formula & system & functional & remark & result \\
\hline
two H sitting in one O vacancy of amorphous Ga-Zn oxide having Ga:Zn = 1:5 & mean value over the sites & r2SCAN + transition-state theory & a learned potential made the glass; not checked against measurements & base-10 logarithm of the transition-state-theory rate (per second) of the lowest-barrier H hop between metal neighbors, q = 0, 100 °C 4.7; base-10 logarithm of the transition-state-theory rate (per second) of the lowest-barrier H hop between metal neighbors, q = 0, 250 °C 7.1; base-10 logarithm of the transition-state-theory rate (per second) of the lowest-barrier H hop between metal neighbors, q = 0, 400 °C 8.5 \\
interstitial H in amorphous In-Ga-Zn oxide (In:Ga:Zn = 1:3:6) & mean over sites & HSE06 (relaxed in HSE06) + transition-state theory with r2SCAN prefactors & a learned potential made the glass; not checked against measurements & common logarithm of the proton jump frequency in s⁻¹ from one O to another over the lowest barrier, charge state +1, at 100 °C 4.5; common logarithm of the proton jump frequency in s⁻¹ from one O to another over the lowest barrier, charge state +1, at 250 °C 7.0; common logarithm of the proton jump frequency in s⁻¹ from one O to another over the lowest barrier, charge state +1, at 400 °C 8.4 \\